Calculated properties

| Crystal | Symmetry | Case | Theory | Remark | Result |
|---|---|---|---|---|---|
| Al2GeS | I-42d, tetragonal | (110) facet | DFT-r2SCAN | on (110), next to Al and Ge | adsorption energy ΔE_ads of H2 dissociated into neighboring fragments, calculated with r2SCAN -0.99 eV |
| ZrCoSi | Imm2 | - | DFT-r2SCAN | - | V/N 15.0 Å³ per atom |
| ordered K1.5Na0.5FeO4 | P-3m1, trigonal | - | r2SCAN+U | - | V/N 15.4 Å³ per atom |
| Mn3Co4Sn | I4/mmm | - | DFT-r2SCAN | - | maximum magnetic moment on an individual atom 3.37 μ_B; net magnetization 1.55 T; magnitude of the spin polarization at the Fermi level 82 %; energy of the lowest non-ferromagnetic order relative to the ferromagnetic state 111 meV per magnetic atom |